optB88-vdW predicts that Sc6BiSe3 in P21/m (remark: doubtful: it includes the strain energy of another functional's geometry) has an E_form of -1.12 eV/atom.